Q: What does DFT-r2SCAN give for V_Al-V_N in AlN (N↑ − N↓ equivalent to 1 μB at q = +3 and 0 μB at q = +2, higher-lying local minimum at q = +2) (remark: the spin is unsure; may be a broken-symmetry spin state; one charge would lose its carrier to a band)?
A: The configuration-coordinate difference ΔQ between the q = +3 and q = +2 equilibrium geometries is 1.07 amu^½ Å and the largest single-atom relaxation between charge states +3 and +2 is 0.14 Å.